Computed values

OH-functionalized amorphous SiO$_{2}$ (4.1 groups/nm²), reaction O-H* + SiMe(OMe)3 → O-SiMe(OMe)2* + MeOH (first ligand exchange), 1.45 nm² cell
functional: HSE06-D3(BJ)//r2SCAN+rVV10
remark: one patch of a glass that a learned potential made
calculated HOMO–LUMO gap of the thin slab before reaction (including surface states): 7.32 eV
E$_{HOMO}$ (slab, vs. vacuum, before reaction): -9.10 eV
slab LUMO energy relative to vacuum before the reaction step: -1.78 eV
calculated band gap of the thin slab at the transition state (surface states included): 6.26 eV
calculated HOMO–LUMO gap of the thin slab after reaction (including surface states, any gaseous by-product removed): 6.80 eV
highest occupied level of the slab relative to the vacuum level after the reaction and removal of any gaseous product: -8.23 eV